DFT results

1. product complex of the vapor-phase ligand redistribution IrF$_{6}$ + SiH$_{2}$Cl$_{2}$ → IrClF$_{5}$ + SiH$_{2}$ClF, quartet PES: ωB97X-D3(BJ) Si–F distance (bond formed in the reaction) 1.58 Å, Mayer bond order of the Si–F bond formed in the reaction 1.17
2. the reactant complex of the gas-phase reaction HF + Si(NH2)(OSiH3)3 → NH3 + SiF(OSiH3)3, singlet; second reactant: a molecular model of an amino group on oxide; surface modeled: silicon oxynitride: ωB97X-D3(BJ) Si–F distance (bond formed in the reaction) 3.16 Å, Mayer bond order of the Si–F bond formed in the reaction 0.08